First-principles data

β-Si3N4(10-10) termination carrying 4.5 NH2 + 4.5 NH per nm², surface N atom (bonded to H and Si, and to Si of the adsorbate; accepting an H bond from N, donating an H bond to N; 0.1 Å above the adsorbate-free surface's top heavy atom) beside the adsorbed product of the step N-H* + SiMe3(NMe2) → N-SiMe3* + HNMe2, surface coverage 0.76 nm⁻² by PBEsol ΔSCF on r2SCAN+rVV10 geometries (remark: its lab check passed, but had no case like this; the product may have lower forms) => BE(N 1s) relative to E_vac of the surface prior to adsorption (single-line experimental calibration) 401.81 eV, N 1s BE shift from the substrate signal 0.33 eV
Ru(0001), with a full layer of H in fcc hollows, N atom (in C8H25MoN4; bonded to H, 2 C and Mo) of reacted Mo(NMe2)4 (turned into C8H25MoN4 (with H from the slab, on Ru)), coverage 0.99 per nm² by PBEsol ΔSCF on r2SCAN+rVV10 geometries (remark: its lab check passed, but had no case like this; other products may be lower) => N 1s binding energy (referenced to the Fermi level, calibrated to one measured line) 399.63 eV
dehydrated a-SiO2 (strained, exposed Si sites, 1.4 free OH nm⁻²), N atom (bonded to H and 2 C) of intact adsorbed imidazole, surface coverage 0.69 nm⁻² by r2SCAN ΔSCF on r2SCAN+rVV10 geometries (remark: its lab check passed, but had no case like this; one small patch, and a learned potential made the glass; the surface is metastable, as it has a lower form) => BE(N 1s) relative to E_vac of the surface prior to adsorption (single-line experimental calibration) 408.54 eV
hydroxylated monoclinic HfO2(-111), with 2.3 terminal OH and 2.3 bridging OH per nm², N atom (bonded to 3 C, and to Hf of the surface) of intact adsorbed NEt3, coverage 0.76 per nm² by HSE06 ΔSCF on r2SCAN+rVV10 geometries (remark: its lab check passed, but had no case like this) => BE(N 1s) relative to E_vac of the surface prior to adsorption (single-line experimental calibration) 404.66 eV